Computed values

r2SCAN+rVV10 run on SbB4As3O16 in P-4 finished: magnetic moment per atom = 0.0 μB/atom
DFT-r2SCAN run on NaMgBi in No. 189 finished: magnetic moment per atom = 0.0 μB/atom